First-principles data

formula & case & method & remark & change in the electron barrier on polarization switching (pointing away from the electrode minus toward it) [eV] \\
\hline
a shorted capacitor of polar (Pca21) Hf0.5Zr0.5O2 (001) between Mo(110) electrodes & 8 cation planes thick, ordered alloy, at -2% biaxial strain, bcc Mo strained to fit the film, abrupt single-domain model, polarization counted from cubic fluorite & TASK on r²SCAN+rVV10 geometries & the same calculation in r2SCAN+rVV10 missed its lab check; includes any change in the interface's bonding & -0.10 \\
zero-bias MIM junction of FE Hf$_{0.5}$Zr$_{0.5}$O$_{2}$(111) (Pca2_1) with Ru(0001) on both sides & 6 cation planes thick, ordered alloy, hcp Ru strained to fit the film, abrupt single-domain model, polarization counted from cubic fluorite, with 1/2 F added for each outermost cation at its top interface, at the bottom electrode & RPBE on r²SCAN+rVV10 geometries & the same calculation in r2SCAN+rVV10 missed its lab check; includes any change in the interface's bonding & -0.16 \\
zero-bias MIM junction of FE Hf$_{0.5}$Zr$_{0.5}$O$_{2}$(001) (Pca2_1) with W(110) on both sides & t = 8 cation layers, ordered alloy, ε$_{xx}$ = ε$_{yy}$ = +2%, bcc W strained to film, monodomain, abrupt interfaces, P = 0 for cubic fluorite & TASK on r²SCAN+rVV10 geometries & the same calculation in r2SCAN+rVV10 missed its lab check; includes any change in the interface's bonding & -0.39 \\